Computed values

Calculations on the initial uptake of bis(cyclopentadienyl)dihydridomolybdenum with no inhibitor on pristine TiN(100) against an amorphous SiO2 surface carrying 4.1 OH groups per nm² (precursor partial pressure 10 Pa) with transition-state theory on optB88-vdW//r²SCAN+rVV10 (no better than guessing on published processes) (remark: r2SCAN+rVV10 missed its lab check on sticking probabilities; first steps on ideal surfaces, not a film's selectivity; one patch of a glass that a learned potential made; the slab has a lower form; this approach missed its lab check on selectivity; uptake on SiO2 may be too high; uptake on TiN(100) may be too high) yield a log10 of the uptake rate on TiN(100) over that on SiO2 (350 °C) of 3.1.